lone Ca atom on a substrate-free pristine InSe single layer, as adsorbed | r2SCAN+rVV10 (remark: the spin state depends on the k-mesh) | m_Hirshfeld(Ca) 0.00 Bohr magnetons | total spin moment M_tot 0 Bohr magnetons